- ordered In₀.₅Sc₀.₅N [Cm], nitrogen-site carbon (site 2 of 6), 1 of 18 replaced: PBEsol net spin moment of the cell 1 μB, largest spin moment on one atom 0.440 μB
- silver tetrafluoroaurate [I4/mcm]: HSE06@PBE (remark: doubtful) calculated widest gap near the Fermi level 2.754 eV